{"formula": "an O vacancy with added H near the interface of HfO2/SiO2 on Si(001) (model 2)", "case": "0.8 Å into the amorphous SiO2 from interface 1, the upper (001) face of Si against SiO2", "xc": "HSE06", "remark": "one site in one model; not checked against measurements", "E_bind(H) referenced to H interstitial 2.7 Å deep in a-SiO2, EF = EV of Si, positive for binding [eV]": -1.16, "energy gained by binding H, relative to interstitial H 2.7 Å into a-SiO2, for EF at the centre of the Si gap [eV]": -1.16}